HSE06 on r2SCAN geometries run on amorphous InGaZnO₄ with a low mass density of 5.53 g cm⁻³, In atom (neighbours O at 2.08, 2.10, 2.14 and 2.24 Å; nearest metal In at 3.26 Å; 2.17 Å from the defect) at an O vacancy (charge +1; the missing O was bonded to 2 In and 2 Zn; nearest metals In at 1.9 Å, In at 2.2 Å, Zn at 2.4 Å, Zn at 3.1 Å and Zn at 3.6 Å) (remark: not checked against measurements; a learned potential made the glass; this method's Ga and In couplings were 30 to 70% too small in two measured radicals; the isotropic part lacks core polarization; this form is never the stable one in HSE06) finished: isotropic hyperfine interaction with the indium-115 nucleus = 1087 MHz, ¹¹⁵In HFCC (smallest-magnitude principal component) = 1064 MHz, A_mid(¹¹⁵In) (hyperfine principal value of intermediate magnitude) = 1068 MHz, principal ¹¹⁵In hyperfine coupling constant of greatest magnitude = 1130 MHz